Simulation summary

crystal & space group & system & theory & remark & result \\
\hline
tetragonal B$_{2}$Co$_{2}$Y & I4/mmm & r2SCAN-optimized geometry & r2SCAN meta-GGA & - & ballistic conductance per area (across the (001) plane) 0.665 ×10¹⁵ S/m²; ballistic conductance per area (across the (100) plane) 0.428 ×10¹⁵ S/m²; ballistic conductance per area (across the (110) plane) 0.476 ×10¹⁵ S/m²; ballistic conductance per area (across the (101) plane) 0.478 ×10¹⁵ S/m²; ballistic conductance per area (across the (111) plane) 0.484 ×10¹⁵ S/m² \\
wurtzite GaN & P6$_{3}$mc & $\mathrm{Ge_{N}}$, net spin moment: 3 μB for charge +2, 2 μB for charge +1, metastable defect configuration for charge +1 & HSE06 hybrid DFT & - & transition level above valence band (+2/+1) 0.87 eV; transition level below conduction band (+2/+1) 2.35 eV \\
amorphous In-Ga-O with In:Ga = 1:1 & - & O atom (bonded to 2 In and 1 Ga; 3.18 Å from the defect) at interstitial H (charge -1; as a hydroxyl; nearest metals In at 2.4 Å, Ga at 2.5 Å, In at 2.5 Å, In at 2.7 Å and Ga at 3.0 Å) & LAK on r2SCAN geometries & such values missed their lab check; a learned potential made the glass; metals trap two of the electrons, and in HSE06 such forms are almost never as stable as charge +1; includes a lasting rearrangement of the glass & quadrupole coupling C_Q of ¹⁷O 4.82 MHz \\
bare Mo(110) & - & ordered monolayer of the sulfonic acid C4H10O3S (R-SO3H → RSO3* + ½ H2, R = butyl), 4.77 molecules per nm², 1 per cell & rev-vdW-DF2 & this kind of calculation missed its lab check; such tilts were far too large & tilt of the tails from the surface normal 40 degrees \\
amorphous In-Zn-O with In:Zn = 1:1 & - & In atom (bonded to 5 O; 2.62 Å from the defect) at interstitial H (charge +1; as a hydroxyl; nearest metals Zn at 2.4 Å, In at 2.5 Å, Zn at 2.6 Å, In at 2.6 Å and In at 2.7 Å) & r2SCAN meta-GGA & not checked against measurements; a learned potential made the glass; without the cell's charged background, about 0.2 eV higher per unit of positive charge; with the core hole its sign may differ & initial-state In 1s binding-energy shift (relative to its element's mean in the defect-free film) -0.29 eV; initial-state In 1s binding-energy shift (relative to the same atom without the defect) -0.04 eV \\
conversion of HF + Nb(O)(OH)2(NHNb(O)(OH)2) to Nb(O)(OH)2(NH2) + Nb(O)F(OH)2 in water & - & non-ionized species at 1 mol·L⁻¹ in pure water, solvent not modeled explicitly & ωB97M-V/SMD//B3LYP-D4 & checked against only a few measurements; the continuum hydrates HF too weakly & Gibbs energy of reaction at 25 °C -97.3 kJ/mol; electronic energy of reaction -96.0 kJ/mol \\
alpha-phase Al$_{2}$O$_{3}$ with a clean exposed (0001) plane & - & ordered monolayer of the amine C8H19N (R-NH2 → RNH2*, R = octyl), areal density 5.11 nm⁻², 1-molecule supercell & optB88-vdW on rev-vdW-DF2 geometries & this kind of calculation missed its lab check; such changes were mostly too negative & change in work function on coating (the step in the vacuum level, with no band bending) -3.75 eV \\
adsorbed SiCl(CH3)3 on the bare (111) facet of Cu$_{2}$O & - & molecular adsorption, coverage 0.81 nm⁻² & r2SCAN+rVV10 & not checked against measurements; at best metastable, as a reacted form is lower in r2SCAN+rVV10 & adsorption energy (negative if bound) -1.04 eV \\
neutral P atom interacting with a neutral Mn atom in vacuum & - & head-on impact, CM-frame energies, lowest electronic state obtained & scalar-relativistic Hartree-Fock & not checked against measurements & distance of closest approach (at 3000 eV) 0.3018 Å \\
amorphous form of InGaZnO$_{4}$ & - & O atom (bonded to 1 In and 2 Ga; 3.89 Å from the defect) at interstitial H (charge -1; as a hydroxyl; nearest metals Zn at 2.3 Å, Ga at 2.3 Å, Ga at 2.5 Å, Ga at 2.6 Å and Zn at 2.9 Å) & r2SCAN meta-GGA & such values missed their lab check; a learned potential made the glass; it may ionize in a larger cell; metals trap two of the electrons, and in HSE06 such forms are almost never as stable as charge +1 & quadrupole coupling C_Q of ¹⁷O 4.63 MHz; field-gradient asymmetry η 0.34 \\
reaction Rh(C2H4)2(Cp)* → Rh(C2H4)2* + (Cp)* on Rh(111) & - & - & rev-vdW-DF2 & this method puts whole depositions too far uphill & reaction energy (each species adsorbed separately) -1.89 eV \\
a-In–Ga–Zn–O with cation ratio In:Ga:Zn = 4:2:3 & - & In atom (with a share of the trapped electrons; neighbours O at 2.15, 2.19 and 2.35 Å; H at 2.09 Å; nearest metal In at 2.75 Å; 1.44 Å from the defect) at an O vacancy holding one H (charge -1; as H on metal; the missing O was bonded to 3 In; nearest metals In at 1.4 Å, In at 2.1 Å, In at 2.3 Å, Zn at 2.9 Å and Zn at 3.3 Å) & HSE06 ΔSCF on r2SCAN geometries & not checked against measurements; a learned potential made the glass; it may ionize in a larger cell; metals trap two of the electrons, and in HSE06 such forms are almost never as stable as charge +1; without the cell's charged background, about 0.2 eV higher per unit of positive charge & core-level In 3d binding-energy shift (relative to its element's mean in the defect-free film) -0.21 eV \\
a-In–Ga–Zn–O with cation ratio In:Ga:Zn = 5:1:6 & - & O atom (bonded to 2 In and 2 Zn; 3.71 Å from the defect) at interstitial H (charge +1; as a hydroxyl; nearest metals Zn at 2.3 Å, In at 2.4 Å, In at 2.5 Å, Zn at 2.6 Å and In at 3.0 Å) & LAK on r2SCAN geometries & such values missed their lab check; a learned potential made the glass & quadrupole coupling C_Q of ¹⁷O 1.42 MHz \\
hexagonal wurtzite Al$_{0.75}$Y$_{0.25}$N(0001) slab between the Nb-terminated (111) surfaces of two NbN electrodes shorted together & - & 8 cation layers thick, ordered alloy with minority cations in zigzag chains, rock-salt NbN strained to match the film, abrupt interfaces, single domain & r2SCAN+rVV10 & not checked against measurements & mean out-of-plane polar cation-anion offset in the bulk 0.57 Å \\
zinc-blende Si$_{0.5}$Ge$_{0.5}$ & - & $\mathrm{Fe_{Si}}$, atomically ordered alloy, net magnetization 4 μB/cell (q = 0), 5 μB/cell (q = -1) & HSE06 hybrid DFT & the spin is unsure & transition level above valence band (0/-1) 0.19 eV; transition level below conduction band (0/-1) 0.90 eV \\
amorphous Ta2O5 with 4.7 OH per nm² & - & reaction Hf(OiPr)4 → Hf(OiPr)3* + OiPr* (Hf(OiPr)4 = tetraisopropoxohafnium), 1.27 nm² cell & ωB97M-V//r2SCAN+rVV10 & r2SCAN+rVV10 missed its lab check on barriers; crowded by its periodic images; one patch of a glass that a learned potential made; the adsorbed molecule has a nearly broken bond; the saddle may be that of another motion; the slab has a lower form & activation barrier (from the adsorbed state) 1.18 eV \\
amorphous In-Ga-O with In:Ga = 2:1 & - & In atom (bonded to 6 O; 2.84 Å from the defect) at interstitial H (charge -1; as H on metal; nearest metals In at 1.9 Å, In at 1.9 Å, In at 2.8 Å, In at 3.0 Å and In at 3.3 Å) & r2SCAN meta-GGA & such values missed their lab check, which had only other elements; a learned potential made the glass; usually not the lowest form at this charge; includes a lasting rearrangement of the glass & quadrupole coupling C_Q of ¹¹⁵In -274 MHz; field-gradient asymmetry η 0.34 \\
amorphous MoO3 with 4.1 OH per nm² (a model of molybdenum's native oxide) & - & (dimethylamino)trimethylsilane adsorbed, 1.46 nm² cell, gas at 10 Pa & transition-state theory on rev-vdW-DF2//r2SCAN+rVV10 & not checked against measurements; a lower, reacted state exists; an electron probably moves on adsorption; one patch of a glass that a learned potential made; the adsorbed molecule is an ion & log10 of the equilibrium fractional coverage by the intact molecule, ignoring reactions (250 °C) -6.4 \\
amorphous In-Zn-O with In:Zn = 1:5 & - & O atom (bonded to 1 In and 3 Zn; 3.27 Å from the defect) at an O vacancy (charge 0; the missing O was bonded to 4 Zn; nearest metals Zn at 1.4 Å, Zn at 1.7 Å, Zn at 2.1 Å, Zn at 2.5 Å and Zn at 3.6 Å) & r2SCAN meta-GGA & not checked against measurements; a learned potential made the glass; with the core hole its sign may differ & initial-state O 1s binding-energy shift (relative to its element's mean in the defect-free film) 0.44 eV; initial-state O 1s binding-energy shift (relative to the same atom without the defect) 0.13 eV \\
wurtzite Al0.67Sc0.33N with Y on 4.17% of the cation sites & - & stress-free, one quasi-random Al30Sc16Y2N48 cell & r2SCAN+rVV10 & - & longitudinal sound speed along c at open circuit 8.50 km/s \\
A-La$_{2}$O$_{3}$ & - & $\mathrm{H_{i}}$, charge-state-specific ground-state geometry & HSE06 hybrid DFT & not checked against measurements & transition level above valence band (+1/-1) 3.33 eV; pressure coefficient of the transition level's height above the valence band (+1/-1) -8 meV/GPa; pressure coefficient of the transition level's depth below the conduction band (+1/-1) 13 meV/GPa \\
(Ca, Hf)-codoped w-AlN with Ca on 16.7% and Hf on 16.7% of cation sites & - & (0001) film, equibiaxial strain -3%, one SQS realization, cell contents Al$_{32}$Ca$_{8}$Hf$_{8}$N$_{48}$ & GGA-PBEsol & the same calculation in r2SCAN+rVV10 missed its lab check & electromechanical coupling kt² 4.0 % \\
a-In–Ga–Zn–O with cation ratio In:Ga:Zn = 3:2:1 & - & O atom (bonded to 1 In, 2 Ga and 1 Zn; to 1 In and 2 Ga without the defect; 2.95 Å from the defect) at an O vacancy holding two H (charge 0; as two H on metals; the missing O was bonded to 2 In and 1 Zn; nearest metals In at 2.0 Å, Zn at 2.3 Å, In at 2.4 Å, Ga at 2.8 Å and Ga at 3.4 Å) & r2SCAN meta-GGA & such values missed their lab check; a learned potential made the glass & quadrupole coupling C_Q of ¹⁷O 2.63 MHz; field-gradient asymmetry η 0.65 \\
W-segregated Mo(110)/TiN(001) coincidence interface & - & lowest-energy site, one solute atom per 0.84 nm², 12:10 surface unit cell match, twist angle 26.2°, TiN strain -1.9% and -4.1% & r2SCAN meta-GGA & an idealized interface, with no sites tried inside the TiN & shortest W-Mo distance from the solute 2.72 Å; Bader charge of the W solute -0.14 e; Voronoi volume of the W solute 16.2 Å³ \\